Calculated properties

1. Cu9O2(PO4)4(OH)2 in P-1, (001) surface, ending in O (out of CuO) over CuO, P (out of OP), half a plane of O, half a plane of O, O (out of OP), H, Cu, Cu (out of CuO) and O: DFT-r2SCAN surface energy γ 0.7 J/m2
2. BaMgF4 in Cmcm, (110) surface, ending in F over Ba: DFT-r2SCAN surface energy γ 0.7 J/m2
3. Mg13Co in C2/m, No. 12, (100) facet, Mg-terminated, with 2 Mg beneath: DFT-r2SCAN surface energy γ 0.8 J/m2
4. Ca3AlO in Pm-3m, No. 221, (110) facet, terminated by a half layer of Ca, with CaAlO beneath: DFT-r2SCAN surface energy γ 0.9 J/m2
5. silver indium diphosphate (AgInP2O7) in P21/c, No. 14, (001) facet, terminated by a half layer of In, with Ag, O, 2 O, 2 O, O, O, P, P, P, P, O, O, 2 O, 2 O, O, Ag, 2 In and Ag beneath: DFT-r2SCAN surface energy γ 1.1 J/m2
6. Cs3PuO4(OH)2·3H2O in C2/c, (100) surface, ending in half a plane of CsO over H: DFT-r2SCAN surface energy γ 0.3 J/m2
7. CdGa4As4Se in R3m, (11-20) surface, ending in CdGa4As4Se over CdGa4As4Se: DFT-r2SCAN surface energy γ 0.6 J/m2
8. CaLa2Se4 in I-42d, (100) surface, ending in half a plane of Ca over 2 Se: r2SCAN+rVV10 surface energy γ 0.8 J/m2
9. TiCo2B4 in Immm, No. 71, (101) facet, terminated by a half layer of Ti, with B beneath: DFT-r2SCAN surface energy γ 3.6 J/m2
10. V8O15 in P-1, No. 2, (001) facet, O-terminated, with V2O, O and O beneath: DFT-r2SCAN surface energy γ 1.2 J/m2
11. D0a NbNi3, (010) facet, terminated by a half layer of Ni, with NbNi beneath: DFT-r2SCAN surface energy γ 2.7 J/m2
12. SnIr2S5 in P2/m, No. 10, (001) facet, S-terminated, with Sn beneath: r2SCAN+rVV10 surface energy γ 0.2 J/m2
13. La3Si6N11 in P4bm, (100) surface, ending in N over Si: DFT-r2SCAN surface energy γ 2.4 J/m2
14. PrVGe3 in P63/mmc, No. 194, (0001) facet, terminated by a half layer of V, with PrGe3 beneath: DFT-r2SCAN surface energy γ 1.3 J/m2
15. Ca2BiO2(AsO4) in Cmc21, No. 36, (130) facet, CaO-terminated, with O beneath: DFT-r2SCAN surface energy γ 0.6 J/m2
16. DyPd2Ga in Pnma, No. 62, (101) facet, Dy-terminated, with Dy and Pd2Ga beneath: DFT-r2SCAN surface energy γ 1.3 J/m2